First-principles data

As2Po2Te (space group R-3m); r2SCAN+rVV10; B0 39 GPa
AlBCoO4 (space group Pnma); r2SCAN+U; B0 194 GPa